Computed values

According to HISS, Pt3Ni2Al [Cmmm] (remark: doubtful) has a volume of 13.7 Å³ per atom. At the PBEsol+DMFT level, W2FeB2 [P4/mbm] (+1.5% uniaxial strain along [001], other dimensions held) shows a largest lasting moment of a d shell in the paramagnet of 1.393 μB and a largest instantaneous moment of a d shell of 2.078 μB.